Calculated properties

| formula | symmetry | case | functional | surface energy [J/m²] |
|---|---|---|---|---|
| Ni3AuZn2 | P4/mmm | (110) surface, 4.0 Å film | DFT-r2SCAN | 1.51 |